| crystal | space group | functional | formation energy [eV per atom] |
|---|---|---|---|
| rhombohedral Na₆TeO₆ | #148 | r2SCAN meta-GGA | -1.7 |
| MgAl2SiN4 | Pmn21 | r2SCAN meta-GGA | -1.5 |
| monoclinic InGa₂Te₃ | #12 | r2SCAN+rVV10 | -0.4 |
| Dy2Fe14Al3 | R-3m | r2SCAN meta-GGA | -0.1 |
| orthorhombic BaW₂O₆ | #63 | HSE06 hybrid DFT | -2.4 |
| rhombohedral Li₆Mg | #148 | r2SCAN meta-GGA | 0.0 |
| monoclinic Li₅Fe₇O₁₂ | #5 | r2SCAN+U | -1.9 |
| tetragonal HgCd₂ | #139 | GGA-PBEsol | 0.0 |
| orthorhombic LaRu₂Al₁₀ | #63 | r2SCAN meta-GGA | -0.6 |
| ErFe2B2 | I4/mmm | r2SCAN meta-GGA | -0.4 |
| monoclinic P₂Se₅ | #14 | r2SCAN+rVV10 | 0.0 |
| triclinic CuNi₃O₆ | #2 | r2SCAN meta-GGA | -0.9 |